Calculated properties

AgCuF3 [No. 62], (001) facet, slab thickness = 11.0 Å by HSE06 (remark: doubtful) => EA 4.71 eV
ordered Cs0.5Rb0.5HCl2 [No. 97], (100) facet, slab thickness = 7.2 Å by LDA => EA 2.17 eV
InSbSTe2 [No. 6], nanosheet, 2 monolayers by HSEsol (remark: doubtful) => EA 5.31 eV
Cd2SnS2Se [No. 156], (11-20) facet, slab thickness = 7.9 Å by r2SCAN+D3(BJ) => EA 3.87 eV
HgGaTeI [No. 156], nanosheet, 1 ML by mBEEF (remark: doubtful) => EA 4.02 eV
MgCuAs [No. 186], (10-10) facet, slab thickness = 7.1 Å by HSE06 => EA 4.05 eV
K2Hg2AsSb [P3m1], (11-20) surface, 9.3 Å film by PBEsol => EA 3.11 eV
SnAt2 [No. 186], nanosheet, 2 monolayers by LDA => EA 4.34 eV
CsHgBrI2 [No. 11], (010) facet, slab thickness = 6.7 Å by r2SCAN => EA 3.56 eV
ZnTe [No. 216], (110) facet, slab thickness = 12.8 Å by PBEsol => EA 3.47 eV; vs expt.: ZnTe (F-43m): electron affinity 3.5 eV (approximate value)
BeCu2I4 [No. 121], (101) facet, slab thickness = 21.0 Å by WC => EA 3.04 eV
PdTl2F6 [P-3m1], (10-10) surface, 10.2 Å film by r2SCAN+SOC => EA 5.01 eV
YAgSe2 [No. 113], (100) facet, slab thickness = 13.2 Å by HSE06 => EA 4.18 eV
Ca2SnTe3 [P-3m1], (11-20) surface, 4.5 Å film by LDA => EA 3.09 eV
ordered WS1.5Te0.5, selenium-on-sulfur substitution (site 2 of 3) in a sheet, doped with 8.33% selenium by r2SCAN+rVV10 (remark: doubtful) => EA 4.36 eV
half-Heusler TaCoSn, (110) facet, slab thickness = 10.4 Å by TASK => EA 4.07 eV